First-principles data

With HSE06, we obtain for CGaMn4 (space group I422) (remark: not the ground state; doubtful) a density of states within about 0.2 eV of the Fermi level of 0.472 states/eV per atom.
With PET-OMAD-S (machine-learned potential), we obtain for Pd6SbZr (space group P4/mmm) a volume of 15.8 Å³/atom.
With r2SCAN-L, we obtain for VRu2Zn (space group Fm-3m) (at 10 GPa) a volume of 13.0 Å³/atom.
With PBEsol, we obtain for ordered Rb0.5Na2.5P (space group P3m1) a bulk modulus of 18 GPa.